Calculated properties

low-density a-InGaZnO4 (ρ = 5.24 g/cm³), In atom (neighbours O at 2.12, 2.25, 2.26 and 2.38 Å; nearest metal Zn at 2.96 Å; 2.42 Å from the defect) with the most spin in its sphere at an O vacancy holding one H (charge 0; as H on metal; the missing O was bonded to 2 In and 2 Zn; nearest metals In at 2.1 Å, Zn at 2.4 Å, In at 2.4 Å, Zn at 2.6 Å and Ga at 4.1 Å) | r2SCAN (remark: a learned potential made the glass; this form is never the stable one in HSE06) | net s spin on the atom (in its PAW sphere) 0.169 electrons | net p spin on the atom (in its PAW sphere) 0.073 electrons | net d spin on the atom (in its PAW sphere) 0.001 electrons